Calculated properties

## interstitial H near the interface of SiO2 on the polar faces of 4H-SiC, 1.5 Å into the amorphous SiO2 from interface 2, the C face, (000-1), of 4H-SiC against SiO2, bonded to 2 O at charge +1, bonded to 1 O at charge -1
DFT-r2SCAN results
remark: one site in one model; includes a wider rearrangement of the stack; the H stays a proton, with its electrons on the stack's own atoms; not converged with the cell's size; its depth differs with its charge; the same calculation in HSE06 missed its lab check
transition level above valence band of 4H-SiC (+1/-1): 1.24 eV